Calculated properties

[HSE06 + spin-orbit coupling] AlN/Al₀.₈₁₂₅Ga₀.₁₈₇₅N heterostructure, (0001) orientation, at the in-plane lattice constant of Al₀.₆₂₅Ga₀.₃₇₅N: electron barrier from AlN into Al₀.₈₁₂₅Ga₀.₁₈₇₅N = -0.363 eV, computed band gap of AlN = 5.426 eV, computed band gap of Al₀.₈₁₂₅Ga₀.₁₈₇₅N = 4.990 eV
[HSE06 + spin-orbit coupling] GaN/In₀.₂₅Al₀.₁₈₇₅Ga₀.₅₆₂₅N heterostructure, (0001) orientation, at the in-plane lattice constant of GaN: electron barrier from GaN into In₀.₂₅Al₀.₁₈₇₅Ga₀.₅₆₂₅N = -0.459 eV, computed band gap of GaN = 3.223 eV, computed band gap of In₀.₂₅Al₀.₁₈₇₅Ga₀.₅₆₂₅N = 2.684 eV
[HSE06 + spin-orbit coupling] GaAs₀.₄₃₇₅P₀.₅₆₂₅/Al₀.₇₅Ga₀.₂₅P₀.₈₇₅Sb₀.₁₂₅ heterostructure, (001) orientation, at the in-plane lattice constant of In₀.₅Ga₀.₅P: electron barrier from GaAs₀.₄₃₇₅P₀.₅₆₂₅ into Al₀.₇₅Ga₀.₂₅P₀.₈₇₅Sb₀.₁₂₅ = -0.349 eV, hole barrier from GaAs₀.₄₃₇₅P₀.₅₆₂₅ into Al₀.₇₅Ga₀.₂₅P₀.₈₇₅Sb₀.₁₂₅ = 0.264 eV, computed band gap of GaAs₀.₄₃₇₅P₀.₅₆₂₅ = 1.685 eV, computed band gap of Al₀.₇₅Ga₀.₂₅P₀.₈₇₅Sb₀.₁₂₅ = 1.600 eV
[HSE06 + spin-orbit coupling] InAs/In₀.₅Al₀.₅As₀.₅₆₂₅Sb₀.₄₃₇₅ heterostructure, (001) orientation, at the in-plane lattice constant of InAs: electron barrier from InAs into In₀.₅Al₀.₅As₀.₅₆₂₅Sb₀.₄₃₇₅ = 0.837 eV, hole barrier from InAs into In₀.₅Al₀.₅As₀.₅₆₂₅Sb₀.₄₃₇₅ = -0.112 eV, computed band gap of InAs = 0.300 eV, computed band gap of In₀.₅Al₀.₅As₀.₅₆₂₅Sb₀.₄₃₇₅ = 1.024 eV
[HSE06 + spin-orbit coupling] Al0.875Ga0.125As/AlAs0.9375Sb0.0625 on GaAs(001): electron barrier from Al₀.₈₇₅Ga₀.₁₂₅As into AlAs₀.₉₃₇₅Sb₀.₀₆₂₅ = -0.090 eV, hole barrier from Al₀.₈₇₅Ga₀.₁₂₅As into AlAs₀.₉₃₇₅Sb₀.₀₆₂₅ = -0.097 eV, computed band gap of Al₀.₈₇₅Ga₀.₁₂₅As = 1.965 eV, computed band gap of AlAs₀.₉₃₇₅Sb₀.₀₆₂₅ = 1.778 eV
[HSE06 + spin-orbit coupling] In0.875Ga0.125P/In0.6875Al0.3125P on InP(001): electron barrier from In₀.₈₇₅Ga₀.₁₂₅P into In₀.₆₈₇₅Al₀.₃₁₂₅P = 0.409 eV, hole barrier from In₀.₈₇₅Ga₀.₁₂₅P into In₀.₆₈₇₅Al₀.₃₁₂₅P = 0.080 eV, computed band gap of In₀.₈₇₅Ga₀.₁₂₅P = 1.345 eV, computed band gap of In₀.₆₈₇₅Al₀.₃₁₂₅P = 1.835 eV
[a dielectric-dependent hybrid + spin-orbit coupling] BaSn₀.₂₅Ti₀.₇₅O₃/SrSnO₃ heterostructure, (001) orientation, at the in-plane lattice constant of SrSnO₃ (remark: this method failed a lab check: barrier for electrons): electron barrier from BaSn₀.₂₅Ti₀.₇₅O₃ into SrSnO₃ = 0.215 eV
[HSE06 + spin-orbit coupling] Si0.78125Ge0.21875/Si0.25Ge0.75 on Si0.5Ge0.5(110): electron barrier from Si₀.₇₈₁₂₅Ge₀.₂₁₈₇₅ into Si₀.₂₅Ge₀.₇₅ = 0.273 eV, hole barrier from Si₀.₇₈₁₂₅Ge₀.₂₁₈₇₅ into Si₀.₂₅Ge₀.₇₅ = -0.446 eV, computed band gap of Si₀.₇₈₁₂₅Ge₀.₂₁₈₇₅ = 0.988 eV, computed band gap of Si₀.₂₅Ge₀.₇₅ = 0.815 eV
[a dielectric-dependent hybrid + spin-orbit coupling] Ca₀.₅Pb₀.₅HfO₃/Ba₀.₅Sr₀.₅TiO₃ heterostructure, (001) orientation, at the in-plane lattice constant of Ca₀.₅Pb₀.₅HfO₃ (remark: this method failed a lab check: barrier for electrons): electron barrier from Ca₀.₅Pb₀.₅HfO₃ into Ba₀.₅Sr₀.₅TiO₃ = -1.843 eV
[HSE06 + spin-orbit coupling] Hg₀.₀₆₂₅Cd₀.₉₃₇₅Te/Cd₀.₆₂₅Mg₀.₃₇₅Te heterostructure, (001) orientation, at the in-plane lattice constant of CdTe: electron barrier from Hg₀.₀₆₂₅Cd₀.₉₃₇₅Te into Cd₀.₆₂₅Mg₀.₃₇₅Te = 0.435 eV, hole barrier from Hg₀.₀₆₂₅Cd₀.₉₃₇₅Te into Cd₀.₆₂₅Mg₀.₃₇₅Te = 0.262 eV, computed band gap of Hg₀.₀₆₂₅Cd₀.₉₃₇₅Te = 1.134 eV, computed band gap of Cd₀.₆₂₅Mg₀.₃₇₅Te = 1.831 eV
[HSE06 + spin-orbit coupling] In0.1875Al0.3125Ga0.5As/In0.125Al0.875As on GaAs(001): electron barrier from In₀.₁₈₇₅Al₀.₃₁₂₅Ga₀.₅As into In₀.₁₂₅Al₀.₈₇₅As = -0.008 eV, hole barrier from In₀.₁₈₇₅Al₀.₃₁₂₅Ga₀.₅As into In₀.₁₂₅Al₀.₈₇₅As = 0.327 eV, computed band gap of In₀.₁₈₇₅Al₀.₃₁₂₅Ga₀.₅As = 1.550 eV, computed band gap of In₀.₁₂₅Al₀.₈₇₅As = 1.869 eV
[HSE06 + spin-orbit coupling] GaN/Al₀.₂₅Ga₀.₇₅N heterostructure, (0001) orientation, at the in-plane lattice constant of GaN: electron barrier from GaN into Al₀.₂₅Ga₀.₇₅N = 0.278 eV, computed band gap of GaN = 3.223 eV, computed band gap of Al₀.₂₅Ga₀.₇₅N = 3.683 eV [measured: the interface of GaN with Al0.25Ga0.75N: conduction band offset 0.36 eV (in size)]
[HSE06 + spin-orbit coupling] GaAs0.1875P0.8125/AlAs0.125P0.875 on GaP(110): electron barrier from GaAs₀.₁₈₇₅P₀.₈₁₂₅ into AlAs₀.₁₂₅P₀.₈₇₅ = -0.593 eV, hole barrier from GaAs₀.₁₈₇₅P₀.₈₁₂₅ into AlAs₀.₁₂₅P₀.₈₇₅ = 0.618 eV, computed band gap of GaAs₀.₁₈₇₅P₀.₈₁₂₅ = 2.025 eV, computed band gap of AlAs₀.₁₂₅P₀.₈₇₅ = 2.050 eV
[a dielectric-dependent hybrid + spin-orbit coupling] Ba₀.₅Pb₀.₅HfO₃/SrHfO₃ heterostructure, (001) orientation, at the in-plane lattice constant of BaSnO₃ (remark: this method failed a lab check: barrier for electrons): electron barrier from Ba₀.₅Pb₀.₅HfO₃ into SrHfO₃ = 1.111 eV
[a dielectric-dependent hybrid + spin-orbit coupling] β-Al0.5Ga1.5O3/β-Al1.5In0.25Ga0.25O3 on β-Al0.5Ga1.5O3(001): electron barrier from β-Al₀.₅Ga₁.₅O₃ into β-Al₁.₅In₀.₂₅Ga₀.₂₅O₃ = 0.471 eV, computed band gap of β-Al₀.₅Ga₁.₅O₃ = 5.547 eV, computed band gap of β-Al₁.₅In₀.₂₅Ga₀.₂₅O₃ = 6.307 eV
[HSE06 + spin-orbit coupling] Hg0.4375Zn0.5625S0.125Se0.875/MgS0.6875Se0.3125 on Cd0.625Mg0.375S(001): electron barrier from Hg₀.₄₃₇₅Zn₀.₅₆₂₅S₀.₁₂₅Se₀.₈₇₅ into MgS₀.₆₈₇₅Se₀.₃₁₂₅ = 1.581 eV, hole barrier from Hg₀.₄₃₇₅Zn₀.₅₆₂₅S₀.₁₂₅Se₀.₈₇₅ into MgS₀.₆₈₇₅Se₀.₃₁₂₅ = 1.327 eV, computed band gap of Hg₀.₄₃₇₅Zn₀.₅₆₂₅S₀.₁₂₅Se₀.₈₇₅ = 1.050 eV, computed band gap of MgS₀.₆₈₇₅Se₀.₃₁₂₅ = 3.958 eV
[a dielectric-dependent hybrid + spin-orbit coupling] β-Al₀.₂₅Ga₁.₇₅O₃/β-Al₁.₅Ga₀.₅O₃ heterostructure, (2̄01) orientation, at the in-plane lattice constant of β-AlGaO₃: electron barrier from β-Al₀.₂₅Ga₁.₇₅O₃ into β-Al₁.₅Ga₀.₅O₃ = 1.089 eV, computed band gap of β-Al₀.₂₅Ga₁.₇₅O₃ = 5.458 eV, computed band gap of β-Al₁.₅Ga₀.₅O₃ = 6.933 eV
[a dielectric-dependent hybrid + spin-orbit coupling] SrSnO3/CaZrO3 on CaZrO3(001) (remark: this method failed a lab check: barrier for electrons): electron barrier from SrSnO₃ into CaZrO₃ = 1.944 eV
[HSE06 + spin-orbit coupling] Ge/Si0.59375Ge0.40625 on Si0.25Ge0.75(001): electron barrier from Ge into Si₀.₅₉₃₇₅Ge₀.₄₀₆₂₅ = -0.390 eV, hole barrier from Ge into Si₀.₅₉₃₇₅Ge₀.₄₀₆₂₅ = 0.459 eV, computed band gap of Ge = 0.704 eV, computed band gap of Si₀.₅₉₃₇₅Ge₀.₄₀₆₂₅ = 0.772 eV
[HSE06 + spin-orbit coupling] GaAs/GaAs₀.₈₁₂₅Sb₀.₁₈₇₅ heterostructure, (001) orientation, at the in-plane lattice constant of GaAs: electron barrier from GaAs into GaAs₀.₈₁₂₅Sb₀.₁₈₇₅ = -0.010 eV, hole barrier from GaAs into GaAs₀.₈₁₂₅Sb₀.₁₈₇₅ = -0.305 eV, computed band gap of GaAs = 1.304 eV, computed band gap of GaAs₀.₈₁₂₅Sb₀.₁₈₇₅ = 0.989 eV
[HSE06 + spin-orbit coupling] GaAs0.3125Sb0.6875/GaSb on GaSb(001): electron barrier from GaAs₀.₃₁₂₅Sb₀.₆₈₇₅ into GaSb = 0.321 eV, hole barrier from GaAs₀.₃₁₂₅Sb₀.₆₈₇₅ into GaSb = -0.032 eV, computed band gap of GaAs₀.₃₁₂₅Sb₀.₆₈₇₅ = 0.300 eV, computed band gap of GaSb = 0.589 eV
[a dielectric-dependent hybrid + spin-orbit coupling] LaAlO₃/BiGaO₃ heterostructure, (001) orientation, at the in-plane lattice constant of BiGaO₃ (remark: this method failed a lab check: barrier for electrons): electron barrier from LaAlO₃ into BiGaO₃ = -1.195 eV
[HSE06 + spin-orbit coupling] AlAs0.5625P0.4375/AlP on In0.125Al0.875P(001): electron barrier from AlAs₀.₅₆₂₅P₀.₄₃₇₅ into AlP = -0.148 eV, hole barrier from AlAs₀.₅₆₂₅P₀.₄₃₇₅ into AlP = 0.356 eV, computed band gap of AlAs₀.₅₆₂₅P₀.₄₃₇₅ = 1.942 eV, computed band gap of AlP = 2.150 eV
[HSE06 + spin-orbit coupling] GaP/Al₀.₃₇₅Ga₀.₆₂₅P heterostructure, (001) orientation, at the in-plane lattice constant of GaP: electron barrier from GaP into Al₀.₃₇₅Ga₀.₆₂₅P = -0.220 eV, hole barrier from GaP into Al₀.₃₇₅Ga₀.₆₂₅P = 0.217 eV, computed band gap of GaP = 2.218 eV, computed band gap of Al₀.₃₇₅Ga₀.₆₂₅P = 2.215 eV
[HSE06 + spin-orbit coupling] Si/Si₀.₇₈₁₂₅Ge₀.₁₈₇₅Sn₀.₀₃₁₂₅ heterostructure, (110) orientation, at the in-plane lattice constant of Si: electron barrier from Si into Si₀.₇₈₁₂₅Ge₀.₁₈₇₅Sn₀.₀₃₁₂₅ = 0.004 eV, hole barrier from Si into Si₀.₇₈₁₂₅Ge₀.₁₈₇₅Sn₀.₀₃₁₂₅ = -0.338 eV, computed band gap of Si = 1.123 eV, computed band gap of Si₀.₇₈₁₂₅Ge₀.₁₈₇₅Sn₀.₀₃₁₂₅ = 0.789 eV
[HSE06 + spin-orbit coupling] In0.5Al0.5Sb/In0.6875Al0.3125Sb on In0.6875Al0.3125Sb(001): electron barrier from In₀.₅Al₀.₅Sb into In₀.₆₈₇₅Al₀.₃₁₂₅Sb = -0.196 eV, hole barrier from In₀.₅Al₀.₅Sb into In₀.₆₈₇₅Al₀.₃₁₂₅Sb = -0.055 eV, computed band gap of In₀.₅Al₀.₅Sb = 0.884 eV, computed band gap of In₀.₆₈₇₅Al₀.₃₁₂₅Sb = 0.634 eV
[a dielectric-dependent hybrid + spin-orbit coupling] KNbO₃/KTa₀.₇₅Sb₀.₂₅O₃ heterostructure, (001) orientation, at the in-plane lattice constant of PrScO₃ (remark: this method failed a lab check: barrier for electrons): electron barrier from KNbO₃ into KTa₀.₇₅Sb₀.₂₅O₃ = 0.826 eV
[HSE06 + spin-orbit coupling] In₀.₅Ga₀.₅As₀.₀₆₂₅Sb₀.₉₃₇₅/In₀.₅₆₂₅Al₀.₃₇₅Ga₀.₀₆₂₅As heterostructure, (001) orientation, at the in-plane lattice constant of GaSb: electron barrier from In₀.₅Ga₀.₅As₀.₀₆₂₅Sb₀.₉₃₇₅ into In₀.₅₆₂₅Al₀.₃₇₅Ga₀.₀₆₂₅As = -0.249 eV, hole barrier from In₀.₅Ga₀.₅As₀.₀₆₂₅Sb₀.₉₃₇₅ into In₀.₅₆₂₅Al₀.₃₇₅Ga₀.₀₆₂₅As = 0.738 eV, computed band gap of In₀.₅Ga₀.₅As₀.₀₆₂₅Sb₀.₉₃₇₅ = 0.277 eV, computed band gap of In₀.₅₆₂₅Al₀.₃₇₅Ga₀.₀₆₂₅As = 0.766 eV
[HSE06 + spin-orbit coupling] GaSb/Hg₀.₁₈₇₅Cd₀.₈₁₂₅S₀.₇₅Te₀.₂₅ heterostructure, (110) orientation, at the in-plane lattice constant of GaSb (remark: this method failed a lab check: barrier for electrons): electron barrier from GaSb into Hg₀.₁₈₇₅Cd₀.₈₁₂₅S₀.₇₅Te₀.₂₅ = -0.776 eV
[HSE06 + spin-orbit coupling] In₀.₀₆₂₅Al₀.₆₈₇₅Ga₀.₂₅Sb/AlAs₀.₁₂₅Sb₀.₈₇₅ heterostructure, (001) orientation, at the in-plane lattice constant of AlSb: electron barrier from In₀.₀₆₂₅Al₀.₆₈₇₅Ga₀.₂₅Sb into AlAs₀.₁₂₅Sb₀.₈₇₅ = -0.098 eV, hole barrier from In₀.₀₆₂₅Al₀.₆₈₇₅Ga₀.₂₅Sb into AlAs₀.₁₂₅Sb₀.₈₇₅ = 0.163 eV, computed band gap of In₀.₀₆₂₅Al₀.₆₈₇₅Ga₀.₂₅Sb = 1.354 eV, computed band gap of AlAs₀.₁₂₅Sb₀.₈₇₅ = 1.419 eV
[HSE06 + spin-orbit coupling] Hg₀.₃₇₅Cd₀.₆₂₅Se₀.₆₂₅Te₀.₃₇₅/Hg₀.₂₅Zn₀.₀₆₂₅Cd₀.₆₈₇₅Te heterostructure, (001) orientation, at the in-plane lattice constant of CdTe: electron barrier from Hg₀.₃₇₅Cd₀.₆₂₅Se₀.₆₂₅Te₀.₃₇₅ into Hg₀.₂₅Zn₀.₀₆₂₅Cd₀.₆₈₇₅Te = 0.554 eV, hole barrier from Hg₀.₃₇₅Cd₀.₆₂₅Se₀.₆₂₅Te₀.₃₇₅ into Hg₀.₂₅Zn₀.₀₆₂₅Cd₀.₆₈₇₅Te = -0.126 eV, computed band gap of Hg₀.₃₇₅Cd₀.₆₂₅Se₀.₆₂₅Te₀.₃₇₅ = 0.393 eV, computed band gap of Hg₀.₂₅Zn₀.₀₆₂₅Cd₀.₆₈₇₅Te = 0.821 eV
[HSE06 + spin-orbit coupling] In₀.₀₆₂₅Al₀.₉₃₇₅N/Al₀.₈₇₅Ga₀.₁₂₅N heterostructure, (0001) orientation, at the in-plane lattice constant of AlN: electron barrier from In₀.₀₆₂₅Al₀.₉₃₇₅N into Al₀.₈₇₅Ga₀.₁₂₅N = 0.217 eV, computed band gap of In₀.₀₆₂₅Al₀.₉₃₇₅N = 4.974 eV, computed band gap of Al₀.₈₇₅Ga₀.₁₂₅N = 5.327 eV